Computed values

Compound, Space group, System, Method, Remark, Result
NbRuC, P3m1, -, MS2, -, density of states within about 0.2 eV of the Fermi level 0.739 states/eV per atom; mean Fermi velocity 3.860 10⁵ m/s
rhombohedral Pb5STe4, R3m, -, DD-r²SCANH, -, theoretical smallest direct gap 1.758 eV
Ag2In2Zr2TeSe5, Pm, -, HSE06, doubtful: it includes the strain energy of another functional's geometry, energy of mixing from AgInZrTe3 and AgInZrSe3 in the P21/m structure 20.85 meV/atom
rhombohedral NaLi4NBr2, R-3m, -, vdW-DF-C09, -, electron effective mass 0.31 electron masses
hexagonal Co5PtCu6, P-62m, -, HSE06, -, theoretical band gap 0.00 eV
tetragonal FeCu3, P4/mmm, -, PET-OMat-S (machine-learned potential), doubtful, bulk modulus 131 GPa
cubic Ba3GeS5, P-43m, -, MACE-MPA-0 (machine-learned potential), -, Poisson's ratio (Hill average) 0.359; longitudinal speed of sound in a polycrystal 3.963 km/s; transverse speed of sound in a polycrystal 1.858 km/s; elastic Debye temperature 194.9 K
Na2SrSbH, P4/mmm, on the lattice of Na2CaSbH, rev-vdW-DF2, doubtful: the gap is so narrow that the bands may be crossed or inverted, theoretical band gap 0.11 eV